Within r²SCAN, CrSr<sub>3</sub>O<sub>5</sub> (No. 130) is found to have a magnetic moment of 0.00 μB per atom. Within r²SCAN, GdZr6WO16 (I-4m2) (remark: the magnetic order is undecided) is found to have a magnetic moment of 0.33 μB per atom.